Calculated properties

1. Cs₅CuO₂Te (P4/mmm): MACE-MPA-0 (machine-learned potential) lowest optical phonon at the zone centre (negative if imaginary) 24.91 cm⁻¹
2. hexagonal-diamond Ge (P63/mmc), +2% uniaxial strain along [1-100], other dimensions held: vdW-DF3-opt2 lowest optical phonon at the zone centre (negative if imaginary) 42.21 cm⁻¹
3. Pt₂CuAl₆ (P3̄m1): PET-OMAD-S (machine-learned potential) lowest optical phonon at the zone centre (negative if imaginary) 67.64 cm⁻¹
4. TiAgAl (P6₃/mmc): PBEsol lowest optical phonon at the zone centre (negative if imaginary) 85.04 cm⁻¹
5. CaPb₂SnTe₄ (P2/m), uniaxial strain ∥ [001]: +2.4%, transverse dimensions constant: PET-OMat-S (machine-learned potential) lowest optical phonon at the zone centre (negative if imaginary) -35.38 cm⁻¹
6. CsPd₂H (Fd3̄m): MACE-MPA-0 (machine-learned potential) lowest optical phonon at the zone centre (negative if imaginary) 45.88 cm⁻¹
7. Ca₃AlN₃ (P4/mmm): PBEsol lowest optical phonon at the zone centre (negative if imaginary) 118.0 cm⁻¹
8. NbCoGa2 (P4/mmm), -3% uniaxial strain along [100], other dimensions held: MACE-MPA-0 (machine-learned potential) lowest optical phonon at the zone centre (negative if imaginary) 130.6 cm⁻¹
9. K₄AuHCl₂ (P2/m): r2SCAN+D3(BJ)-ATM lowest optical phonon at the zone centre (negative if imaginary) 40.09 cm⁻¹, mean electronic relative permittivity 2.776, long-wavelength refractive index (mean over directions) 1.666
10. AgTi4 (I4/mmm), +3% shear strain between [100] and [001]: r2SCAN lowest optical phonon at the zone centre (negative if imaginary) 96.75 cm⁻¹
11. D03 Fe₃Ge, +3% biaxial strain parallel to (110): PBEsol lowest optical phonon at the zone centre (negative if imaginary) 189.0 cm⁻¹
12. AlB₄N₅ (R3m): PBEsol lowest optical phonon at the zone centre (negative if imaginary) 173.6 cm⁻¹, mean electronic relative permittivity 4.834, mean lattice thermal conductivity at 300 K 202.1 W/(m K), lattice thermal conductivity across the c axis at 300 K 264.9 W/(m K), mean lattice thermal conductivity at 300 K with a single isotope of each element 244.9 W/(m K), long-wavelength refractive index (mean over directions) 2.199